gaseous SbH2(OMe)⁻ (doublet, anion of: dihydrido(methoxo)antimony) was studied in ωB97X-D3(BJ), where its Sb–H interatomic distance (central atom to ligand) equals 1.723 Å, its antimony–oxygen distance equals 2.209 Å, its bond angle ∠(H–Sb–H) equals 94 ° and its H–Sb–O interatomic angle equals 84 °.

Within ωB97X-D3(BJ), gaseous SbHCl⁻ (singlet, anion of: chlorohydridoantimony) is found to have an antimony–hydrogen distance of 1.719 Å, an antimony–chlorine distance of 2.468 Å and a Cl–Sb–H interatomic angle of 92 °.

gaseous SbH2 was studied in PBE0-D3(BJ), where its Sb-H bond distance, center to ligand equals 1.712 Å, its intrinsic atomic orbital partial charge on the central antimony equals 0.17 e and its QTAIM charge on the central Sb equals 0.66 e.

Within PBE0-D3(BJ), gaseous SbH2(SiH3) is found to have a Sb-H bond distance, center to ligand of 1.709 Å, a Sb-Si bond distance, center to ligand of 2.574 Å, an intrinsic atomic orbital partial charge on the central antimony of 0.16 e and a QTAIM charge on the central Sb of 0.58 e.

gaseous SbH2(tBu)⁺ (doublet, cation of: (tert-butyl)dihydridoantimony) was studied in ωB97X-D3(BJ), where its Sb–H interatomic distance (central atom to ligand) equals 1.686 Å, its Sb–C interatomic distance (central atom to ligand) equals 2.212 Å, its C–Sb–H interatomic angle equals 107 ° and its bond angle ∠(H–Sb–H) equals 100 °.

Within ωB97X-D3(BJ), gaseous SbHCl2⁻ (doublet, anion of: dichlorohydridoantimony) is found to have an antimony–hydrogen distance of 1.699 Å, a Sb–Cl interatomic distance (central atom to ligand) of 2.603 Å, a bond angle ∠(Cl–Sb–Cl) of 169 °, a minimum bond angle θ(Cl–Sb–H) of 84 ° and a largest Cl–Sb–H bond angle of 85 °.